Simulation summary

HSE12 predicts that a sheet of PbAt2 (two layers, parallel, At over a deeper At) has an ionization energy of 6.43 eV. HSE06+D3(BJ) predicts that a sheet of SnHgSe2 (two layers, parallel, Se over a hollow) (remark: doubtful) has an ionization energy of 4.31 eV. hybrid DFT (HSE06) gives an atomically thin sheet of Pb2Bi2S5 (bilayer, 180° twist, S on top of S) (remark: doubtful: the run may have ended in a false, metastable or unconverged electronic or spin state) an ionization energy of 6.51 eV. TASK gives an atomically thin sheet of SnZnS2 (remark: doubtful) an ionization energy of 3.64 eV. HSE06+D3 predicts that an atomically thin sheet of GaSe (gallium selenide) (bilayer, one layer rotated by 180°, Se over deeper-lying Se) has an ionization energy of 5.95 eV. rVV10 gives an atomically thin sheet of Ca2In2S5 (two monolayers in the same orientation, sulfur above indium) an ionization energy of 5.79 eV. BEEF-vdW gives an atomically thin sheet of GaTeSiAs (two monolayers in the same orientation, tellurium above silicon) (remark: doubtful) an ionization energy of 5.61 eV. r²SCAN+rVV10 gives an atomically thin sheet of CrSCl (chromium sulfide chloride) (remark: doubtful) an ionization energy of 7.01 eV. r²SCAN+D3(BJ) predicts that an atomically thin sheet of VSe2H (two monolayers in the same orientation, selenium above vanadium) has an ionization energy of 5.68 eV. rev-vdW-DF2 predicts that an atomically thin sheet of Sc2Se3 (scandium(III) selenide) (two monolayers in the same orientation, selenium above scandium) has an ionization energy of 6.38 eV. r²SCAN+rVV10 gives an atomically thin sheet of In2SeS (remark: doubtful) an ionization energy of 6.37 eV. vdW-DF-C09 predicts that an atomically thin sheet of LuOBr (lutetium oxybromide) (bilayer, one layer rotated by 180°, Br directly above O) has an ionization energy of 7.02 eV. DFT (r2SCAN) predicts that a sheet of MgSnSi2O6 (remark: doubtful) has an ionization energy of 4.77 eV. PBEsol+D3(BJ) gives an atomically thin sheet of SrH2S2 (bilayer, one layer rotated by 180°, H directly above S) an ionization energy of 5.21 eV. HSE06+D3 gives an atomically thin sheet of Mg2Ga2S5 an ionization energy of 6.08 eV. r²SCAN+rVV10 gives an atomically thin sheet of NbS2H (bilayer, 0° twist, S atop S) an ionization energy of 6.66 eV. DFT (LDA) gives an atomically thin sheet of Ag2BrI (bilayer, one layer rotated by 180°, I directly above Ag) (remark: doubtful) an ionization energy of 6.24 eV. HSE06+D3 predicts that a sheet of ZrSeHI (two layers, parallel, Se over H) (remark: doubtful) has an ionization energy of 3.23 eV. DFT (r2SCAN) predicts that an atomically thin sheet of SiP (silicon phosphide) (bilayer, 180° twist, P above a hollow site) has an ionization energy of 5.75 eV. mTASK gives a sheet of Te2Se (two layers, parallel, Te over Te) (remark: doubtful: a label or description may not fit the structure that was computed) an ionization energy of 5.69 eV. HSE12 predicts that an atomically thin sheet of LaFI2 has an ionization energy of 7.39 eV. MS1 predicts that an atomically thin sheet of SiS2 (silicon disulfide) (bilayer, 0° twist, S atop S) has an ionization energy of 6.70 eV. LDA+SOC predicts that an atomically thin sheet of SnAt2 has an ionization energy of 5.19 eV. HSE06+D3 predicts that an atomically thin sheet of BSe (boron monoselenide) (bilayer, 180° twist, Se on top of Se) has an ionization energy of 6.13 eV.